HSE06 gives LiVO2F2 (space group P21/m) a theoretical energy band gap of 3.53 eV.

r²SCAN+rVV10 gives Cs2PdWSe4 (space group Fddd) a theoretical energy band gap of 0.88 eV.

r²SCAN+rVV10 predicts that C19H18FNO (space group P2_1) has a theoretical energy band gap of 3.49 eV.

HSE06 predicts that Li2MnSbSe4 (space group P2/m) has a theoretical energy band gap of 0.00 eV.